DFT results

PbTiAlSnO6 in Pm by OFR2 (remark: doubtful: the cell and its end members may not have kept one structure) → ΔH_mix relative to PbTi2SnO6 (Amm2) and PbAl2SnO6 (Amm2) 61.74 meV/atom